First-principles data

r²SCAN+rVV10 gives SiH2Cl2 adsorbed on bare RuO2(110) (coverage 0.85 per nm², intact) (remark: the slab's magnetism is unchecked; the slab's magnetism is probably much exaggerated; at best metastable, as a reacted form is lower in r2SCAN+rVV10) a shortest Cl-Ru bond length between adsorbate and surface of 2.60 angstrom, a largest change in Si–Cl bond distance upon adsorption of 0.032 angstrom and a largest change in Si–H bond distance upon adsorption of -0.013 angstrom.